First-principles data

tBuCOOH adsorbed on α-cristobalite SiO2(101) with 2.4 OSiMe3 and 2.4 OH per nm² (coverage 0.61 per nm², reacted: C6H13O2 (with CH3 from the surface, on Si)) was studied in RPBE-D3//r²SCAN+rVV10 (remark: not checked against measurements; one of several forms of this termination; other products may be lower), where its reactive adsorption energy from the gas (negative if exothermic) equals -0.97 eV.
Within HSE06-D3//r²SCAN+rVV10, CO adsorption on OH- and H-covered Si(100)-2×1, one OH and one H per dimer, all OH on the same side of the row (coverage 0.85 per nm², reacted: its C on 2 Si, inserted into a surface bond, and in the surface 1 Si-Si bond opened) (remark: not checked against measurements; other products may be lower) is found to have a reactive adsorption energy from the gas (negative if exothermic) of -0.40 eV.